Simulation summary

| formula | space group | case | method | result |
|---|---|---|---|---|
| cesium indium bromide CsIn3Br4 | Cmmm, #65 | on the lattice of TlIn3Br4 | HSE06 | computed smallest direct gap 2.157 eV |
| Zr2VCr intermetallic | R-3m, #166 | on the lattice of Zr2VMo | LDA | density of electronic states g(E) within roughly 0.4 eV on either side of the Fermi level 1.517 states/eV per atom; spin polarization around the Fermi energy -25.14 %; highest spin moment of any atom 1.773 μB |